DFT results

Q: What does r²SCAN+rVV10 give for Cs3PbCl7 (P4/mbm)?
A: The mean atomic volume is 34.0 Å^3/atom.

Task: estimate the GGA-PBEsol result for Ir4Ge5 (P-4c2, #116).
Answer: mass per unit volume 12.99 g cm⁻³

Q: What does HSE06 hybrid DFT give for SrMn4(PO4)6 (R-3, #148)?
A: The computed band gap is 3.26 eV.

Q: What does r²SCAN+rVV10 give for a (120)-oriented surface of orthorhombic antiperovskite Ba3GeO (remark: perhaps lowered by a distortion)?
A: The γ_surf is 0.67 J m-2.